Task: estimate the PBEsol result for Sr2CaAl3 [P4/mmm].
Answer: electronic density of states near the Fermi level (within about 0.2 eV) 0.581 states/eV per atom, direction-averaged Drude plasma frequency 4.756 eV, Drude plasma frequency for light polarized in the basal plane 5.086 eV, ω_p ∥ c 4.018 eV, orientation-averaged ρλ product 14.40 10⁻¹⁶ Ω m² and ρλ perpendicular to the c-axis 13.26 10⁻¹⁶ Ω m²

Q: What does HSE06 give for In2GaPBi2 [P3m1]?
A: The electronic density of states near the Fermi level (within about 0.2 eV) is 0.061 states/eV per atom.

Task: estimate the WC result for LaPdIn2Si [Imm2].
Answer: electronic density of states near the Fermi level (within about 0.2 eV) 0.266 states/eV per atom

Task: estimate the HSE06 result for Nb2W2CN3 [Pmm2].
Answer: electronic density of states near the Fermi level (within about 0.2 eV) 0.237 states/eV per atom

Task: estimate the r2SCAN result for Ba2Rh2Al [R-3m].
Answer: electronic density of states near the Fermi level (within about 0.2 eV) 0.651 states/eV per atom

Q: What does PBEsol give for ordered Sn0.5Ge0.5 [F-43m] (at p = 0.5 GPa)?
A: The electronic density of states near the Fermi level (within about 0.2 eV) is 0.043 states/eV per atom.

Task: estimate the TASK result for PtAu [R-3m].
Answer: electronic density of states near the Fermi level (within about 0.2 eV) 0.490 states/eV per atom and average Fermi velocity 7.512 10⁵ m/s

Task: estimate the LAK result for CrPb2 [I4/mmm] (remark: not the ground state).
Answer: electronic density of states near the Fermi level (within about 0.2 eV) 0.538 states/eV per atom, average Fermi velocity 7.439 10⁵ m/s, near-E_F spin polarization 21.38 % and highest spin magnetic moment among all atomic sites 4.017 μB

Task: estimate the sX-LDA result for NbZr3 [Pmm2] (lattice fixed to that of HfZr3).
Answer: electronic density of states near the Fermi level (within about 0.2 eV) 1.301 states/eV per atom and average Fermi velocity 3.745 10⁵ m/s

Q: What does AM05 give for MnCdSe2 [R-3m] (lattice fixed to that of MnHgSe2)?
A: The electronic density of states near the Fermi level (within about 0.2 eV) is 0.522 states/eV per atom, the average Fermi velocity is 3.816 10⁵ m/s, the near-E_F spin polarization is -29.40 % and the highest spin magnetic moment among all atomic sites is 2.658 μB.

Task: estimate the vdW-DF3-opt2 result for Y2AuPd [Fm-3m].
Answer: electronic density of states near the Fermi level (within about 0.2 eV) 0.717 states/eV per atom and average Fermi velocity 5.283 10⁵ m/s

Q: What does r2SCAN give for BaTi2P2 [I4/mmm]?
A: The electronic density of states near the Fermi level (within about 0.2 eV) is 0.793 states/eV per atom, the direction-averaged Drude plasma frequency is 3.526 eV, the Drude plasma frequency for light polarized in the basal plane is 3.672 eV, the ω_p ∥ c is 3.215 eV, the orientation-averaged ρλ product is 14.73 10⁻¹⁶ Ω m² and the ρλ perpendicular to the c-axis is 13.49 10⁻¹⁶ Ω m².